Simulation summary

r²SCAN+rVV10 predicts that TlCeHgSe$_{3}$ [Cmcm] has a quadrupole asymmetry parameter for thallium of 0.66, an electric field gradient (EFG) V$_{zz}$ at mercury nuclei of -19.4 ×10²¹ V/m², a quadrupole asymmetry parameter for mercury of 0.27, a magnitude of C$_{Q}$(Hg) of 182 MHz and a frequency of the uppermost Hg NQR line of 92.1 MHz. r2SCAN predicts that Y5InSi2 [I4/mcm] has a cell volume per atom of 26.2 Å3/atom. r²SCAN with HSE06 band edges gives W on Ta's site in SrLaMgTaO6 [Pc] a zero-phonon transition energy for hole capture by the q = 0 defect of 4.16 eV, a Franck–Condon shift for hole capture at charge 0 of 1.01 eV, an average phonon energy for hole capture in charge state 0 of 73 meV, a lower limit on the Huang–Rhys factor for hole capture by a center of charge 0 of 13.9, a ΔE$_{b}$ (classical, nonradiative hole capture, q = 0) of 2.45 eV and a luminescence peak if a centre of charge 0 captures a hole radiatively of 3.15 eV. r2SCAN predicts that AgAu$_{2}$Al$_{2}$ [P4/mbm] has an electric field gradient (EFG) V$_{zz}$ at gold nuclei of 5.21 ×10²¹ V/m², a quadrupole asymmetry parameter for gold of 0.31, a magnitude of C$_{Q}$(Au) of 68.8 MHz and a frequency of the uppermost Au NQR line of 35.0 MHz. r²SCAN+SOC predicts that ScNi$_{9}$Al$_{2}$ [P4/mmm] has a MCA constant of -0.045 MJ/m³ and a MAE of -0.0043 meV per magnetic atom. r²SCAN+rVV10 shifted to the HSE06 gap gives K$_{3}$Y$_{2}$NpTe$_{6}$ [C2/m] a direct absorption onset at α = 10 μm⁻¹ of 3.00 eV. r2SCAN gives the 197Au Mössbauer spectrum of La2Pd4Au2Ge [I4/mmm] a nuclear quadrupole splitting of Au of -2.43 mm/s, an electric field gradient (EFG) V$_{zz}$ at gold nuclei of -22.9 ×10²¹ V/m² and a quadrupole asymmetry parameter for gold of 0.00. r2SCAN predicts that Pd$_{8}$AuBi$_{2}$ [C2/m] has an electric field gradient (EFG) V$_{zz}$ at gold nuclei of -4.66 ×10²¹ V/m², a quadrupole asymmetry parameter for gold of 0.36, a magnitude of C$_{Q}$(Au) of 61.7 MHz and a frequency of the uppermost Au NQR line of 31.5 MHz. r²SCAN+rVV10 predicts that UICl$_{3}$ [C2/m] has a NN U–Cl separation of 2.65 Å and a NN U–I separation of 2.89 Å. r2SCAN predicts that YFeRuSi$_{2}$ [I$\bar{4}$m2] has a Weiss temperature of -431 K. r²SCAN with HSE06 band edges predicts that the Hf self-interstitial (Hf$_\text{i}$) in Y$_{4}$Hf$_{3}$O$_{12}$ [P$\bar{1}$] (remark: further charges may be stable) has a donor level (+/0) below E$_{c}$ of 1.14 eV. r2SCAN gives Ti$_{2}$Pd$_{4}$Pt [C2/m] an electric field gradient (EFG) V$_{zz}$ at platinum nuclei of -29.9 ×10²¹ V/m² and a quadrupole asymmetry parameter for platinum of 0.26. r2SCAN gives Sr$_{3}$Ni$_{2}$O$_{6}$ [I4/mmm] a maximum magnon propagation speed of 19 km/s. r2SCAN gives CdGa$_{4}$As$_{4}$S [R3m] a Cd c-axis RMS displacement at 298 K of 0.108 Å, an rms thermal displacement of Cd atoms normal to the c axis at 298 K of 0.127 Å, a Ga c-axis RMS displacement at 298 K of 0.097 Å, an rms thermal displacement of Ga atoms normal to the c axis at 298 K of 0.096 Å, an As c-axis RMS displacement at 298 K of 0.091 Å and an rms thermal displacement of As atoms normal to the c axis at 298 K of 0.090 Å. r2SCAN predicts that SrSi$_{6}$N$_{8}$ [Imm2] has a refractive index for light polarized along the a axis of 2.052, a n (E ∥ b) of 2.070 and a refractive index for polarisation parallel to the c-axis of 2.106. r2SCAN predicts that heidornite (Na$_{2}$Ca$_{3}$B$_{5}$O$_{8}$(SO$_{4}$)$_{2}$(OH)$_{2}$Cl) (300 K) has a phonon frequency below which 50% of the heat is carried for a grain size of 100 nm of 70 cm^-1 and a phonon frequency below which 90% of the heat is carried for a grain size of 100 nm of 455 cm^-1. r2SCAN gives Ca$_{4}$TaN$_{4}$ [P$\bar{1}$] a tantalum 5d occupation number per atom of 2.9, an occupied Ta 5d band centre relative to the VBM of -4.50 eV, a nitrogen 2p occupation number per atom of 4.6 and an occupied N 2p band centre relative to the VBM of -3.64 eV. r2SCAN gives Ba$_{2}$IrOs$_{3}$O$_{12}$ [C2] an E$_{hull}$ of 56 meV atom⁻¹, a DOS at the Fermi level of 0.13 per eV per atom and a bare Sommerfeld coefficient of 5.4 mJ/(mol K²). r²SCAN+rVV10 with HSE06 band edges predicts that an orthorhombic PbBr$_{2}$(001)/orthorhombic InS(010) junction (remark: this method missed its lab check) has a conduction-band edge of PbBr$_{2}$ above that of InS of 0.28 eV. r2SCAN predicts that the 197Au Mössbauer spectrum of CsNaAu [I4/mmm] has a nuclear quadrupole splitting of Au of -0.35 mm/s, an electric field gradient (EFG) V$_{zz}$ at gold nuclei of -3.33 ×10²¹ V/m² and a quadrupole asymmetry parameter for gold of 0.00. r²SCAN+SOC predicts that SrCoAsO6 [P312] has a MCA constant of -0.81 MJ/m³ and a MAE of -0.56 meV per magnetic atom. r2SCAN predicts that K$_{2}$ZnGe$_{2}$O$_{6}$ [C222$_{1}$] has a u$_{rms}$(K) along a at 298 K of 0.146 Å, a b-axis RMS displacement of K at 298 K of 0.163 Å, a K c-axis RMS displacement at 298 K of 0.153 Å, a u$_{rms}$(Zn) along a at 298 K of 0.107 Å, a b-axis RMS displacement of Zn at 298 K of 0.090 Å and a Zn c-axis RMS displacement at 298 K of 0.096 Å. r²SCAN+rVV10 predicts that Ca$_{2}$AuSb [Amm2] has an electric field gradient (EFG) V$_{zz}$ at gold nuclei of 37.1 ×10²¹ V/m², a quadrupole asymmetry parameter for gold of 0.22, a magnitude of C$_{Q}$(Au) of 491 MHz and a frequency of the uppermost Au NQR line of 248 MHz. r2SCAN predicts that Sc$_{3}$Au$_{2}$Zn$_{9}$ [Immm] has an electric field gradient (EFG) V$_{zz}$ at gold nuclei of -2.48 ×10²¹ V/m², a quadrupole asymmetry parameter for gold of 0.43, a magnitude of C$_{Q}$(Au) of 32.8 MHz and a frequency of the uppermost Au NQR line of 16.9 MHz. r2SCAN gives the 193Ir Mössbauer spectrum of Li6IrO6 [R-3] a nuclear quadrupole splitting of Ir of 0.09 mm/s, an electric field gradient (EFG) V$_{zz}$ at iridium nuclei of 0.59 ×10²¹ V/m² and a quadrupole asymmetry parameter for iridium of 0.00. r²SCAN+rVV10 predicts that Cs2Rb3AuP2 [P63/mmc] has an electric field gradient (EFG) V$_{zz}$ at gold nuclei of -62.7 ×10²¹ V/m² and a quadrupole asymmetry parameter for gold of 0.00. r2SCAN gives La5AlGe2 [I4/mcm] a DOS at the Fermi level of 0.88 per eV per atom and a bare Sommerfeld coefficient of 16.48 mJ/(mol K²). r2SCAN gives Ba2MgAu [P4/mmm] a quadrupole asymmetry parameter for gold of 0.00, a magnitude of C$_{Q}$(Au) of 96.0 MHz and a frequency of the uppermost Au NQR line of 48.0 MHz. r²SCAN+SOC gives GeRuS [Pmn21] (remark: The undoped crystal's own electrons and holes change the coefficient by 10 μV/K or more up to 10¹⁸ per cm³ at 600 K and up to 10¹⁹ at 900 K, and the second set's often at heavier doping and lower temperature too. Those values, of which some even have their sign reversed, hang on the gap, and on giving electrons and holes the same relaxation time. r2SCAN usually makes a gap too narrow) a carrier concentration n = p in the undoped material at 300 K of 6.7e+13 cm⁻³. GW (G0W0@r²SCAN) gives SrYCuSeS$_{2}$ [Cmcm] a calculated bandgap energy of 2.57 eV. r²SCAN+rVV10 with HSE06 band edges gives SnSe2 on BiTeCl (remark: this method failed a lab check: barrier for holes) a valence-band edge of BiTeCl above that of SnSe$_{2}$ of -0.674 eV. r²SCAN+SOC predicts that electron carriers in MgO [P6$_{3}$/mmc] has a thermoelectric power at 600 K and a carrier density of 1e+18 cm⁻³ of -478 μV K⁻¹, a thermoelectric power at 600 K and a carrier density of 1e+19 cm⁻³ of -283 μV K⁻¹ and a thermoelectric power at 600 K and a carrier density of 1e+20 cm⁻³ of -112 μV K⁻¹.